First-principles data

CuS2C2O6F6 (space group P-1), sheet, 2 layers by r²SCAN+D3(BJ) → directionally averaged hole effective mass (harmonic mean) 2.668 mₑ, largest on-site spin moment 0.756 μB
monoclinic Ga2InB2As5 (space group Cm), neutral In self-interstitial (In_i), 30-atom supercell by r2SCAN → maximum displacement of a host atom from its unrelaxed position 2.028 angstrom
cubic PbCl3 (space group Fm-3m) by MGGAC → me* 0.26 mₑ
triclinic Sn7InAu4Pd2 (space group P1) by PBEsol → mean In–neighbor distance (5 nearest neighbors) 2.830 angstrom
orthorhombic SnSrS2 (space group Pmn21), neutral vacancy on the S sublattice (V_S) (next to 5 Sn and 1 Sr), pure-element reservoirs, 32-atom supercell by WC (remark: doubtful) → defect formation enthalpy ΔHf 2.62 eV
orthorhombic ZnPt4La (space group Cmmm), Mg substituting for Zn (Mg_Zn), 1/6 substitution by r2SCAN → density of states within about 0.4 eV of the Fermi energy 0.393 states/eV per atom
hexagonal IrZrAs (space group P-6m2) by PBEsol → density of states within about 0.2 eV of the Fermi energy 0.208 states/eV per atom, average band velocity magnitude at EF 4.726 10⁵ m/s, Hill shear modulus 86.38 GPa, Hill Young's modulus EH 226.3 GPa, C11 364.1 GPa, C12 211.2 GPa
tetragonal Al3CuNi2 (space group P4/mmm) by r2SCAN → theoretical bandgap energy 0.00 eV
(110) cubic AuPdLaCa surface (space group F-43m), t_film = 10.2 Å by SevenNet-0 (machine-learned potential) → surface energy per unit area 0.42 J/m²
monoclinic NbZrTe4 (space group C2/m), neutral vacancy on the Zr sublattice (V_Zr), pure-element reservoirs, 36-atom supercell by PET-OMAD-S (machine-learned potential) (remark: doubtful: it includes the strain energy of another functional's geometry) → defect formation enthalpy ΔHf 4.05 eV
monoclinic TiHfGe2O8 (space group Pm), S substituting for O (S_O) (site 7 of 8), 1/32 substitution by DD-PBE0 (remark: doubtful: the cells may differ in a second way, such as a distortion that only some of them made, so their differences needn't come from the stated change) → theoretical largest energy gap near the Fermi level 3.673 eV, theoretical energy gap between occupied and unoccupied states 3.673 eV
tetragonal Ni2CoV (space group P4/mmm) by SevenNet-l3i5 (machine-learned potential) → cell volume per atom 11.1 Å³ per atom
hexagonal NbScHfB6 (space group P-6m2) by RPA@r²SCAN → enthalpy of formation -0.95 eV atom⁻¹
monoclinic Pd3Pt2Y (space group C2/m), Ir substituting for Pt (Ir_Pt) (next to 6 Pd and 6 Pt), 1/12 substitution by PBEsol → density of states within about 0.4 eV of the Fermi energy 0.833 states/eV per atom
LaHS2 (space group P21/m) by HSE06 → theoretical minimum vertical band gap 3.282 eV
monoclinic WP2 (tungsten diphosphide) (space group C2/m), neutral Cu at an interstitial site (Cu_i), 36-atom supercell by PBEsol (remark: doubtful: the average over energy may be far from the value at the Fermi level itself, and can even change the other way) → density of states within about 0.4 eV of the Fermi energy 0.286 states/eV per atom
monoclinic Zn3CdTe4 (space group Cm) by bond-order (force field) → cell volume per atom 28.9 Å³ per atom
tetragonal MoWSi2 (space group P4mm), neutral W on the Si site (W_Si) (next to 2 Mo, 8 Si and 4 W), 32-atom supercell by HSE06 → density of states within about 0.4 eV of the Fermi energy 0.306 states/eV per atom
rhombohedral Pt4Th3 (space group R-3), neutral vacancy on the Pt sublattice (V_Pt) (site 2 of 3), 28-atom supercell, Th-rich conditions by r2SCAN → defect formation enthalpy ΔHf -0.51 eV
InGaP2 (space group P3m1), neutral Ga-on-P antisite (next to 1 Ga and 3 In), 36-atom cell by PBEsol → theoretical energy gap between occupied and unoccupied states 0.000 eV
Pt2SnSe6, Pb substituting for Sn (Pb_Sn) in a sheet, 1/4 substitution by PBEsol → substitution energy E_sub 0.99 eV
cubic Ba4NaB3N6 (space group Im-3m), neutral N self-interstitial (N_i), 28-atom supercell by r2SCAN → maximum displacement of a host atom from its unrelaxed position 0.415 angstrom
monoclinic VWMoSe6 (space group Cm) by vdW-DF-C09 → density of states within about 0.4 eV of the Fermi energy 0.332 states/eV per atom, spin polarisation of the electronic states near the Fermi level -10.64 %, largest on-site spin moment 0.556 μB
orthorhombic GaCr2V2Se8 (space group Imm2) by HSE06 → largest on-site spin moment 3.116 μB
Mg2Sc2Pd (space group I4/mmm) by r2SCAN (remark: doubtful: the average over energy may be far from the value at the Fermi level itself, and can even change the other way) → density of states within about 0.4 eV of the Fermi energy 0.677 states/eV per atom
Co2AgCu2Al5 (space group Cm), neutral Al vacancy (6-fold site), 30-atom cell by r2SCAN → average outward displacement of the defect's nearest neighbors 0.015 angstrom, maximum displacement of a host atom from its unrelaxed position 0.170 angstrom
monoclinic NiMnS4 (space group C2/m), sheet, 2-layer by MS-PBEl → magnetization M 0.50 μ_B/atom
rhombohedral BiSn4Te5 (space group R-3m) by r2SCAN → lattice parameter a 4.603 angstrom, cell length c 53.13 angstrom
(10-10) hexagonal CoTi6Se2 surface (space group P-62m), t_film = 11.9 Å by PBEsol → density of states within about 0.2 eV of the Fermi energy 0.928 states/eV per atom, spin polarisation of the electronic states near the Fermi level 4.69 %, largest on-site spin moment 0.447 μB
monoclinic Zn2Sr4N2AsP (space group Pm) by r2SCAN → enthalpy of formation -0.98 eV atom⁻¹
(100) tetragonal ScYTe surface (space group P4/nmm), t_film = 6.3 Å by r²SCAN+SOC → density of states within about 0.2 eV of the Fermi energy 1.091 states/eV per atom
cubic Sc4SeS3 (space group Pm-3m), Hf substituting for Sc (Hf_Sc) (next to 6 S), 1/16 substitution by r2SCAN → lattice parameter a 5.279 angstrom, ⟨d⟩ from the doped site to its 6 NNs 2.629 angstrom, relative change in mean atomic volume -0.383 %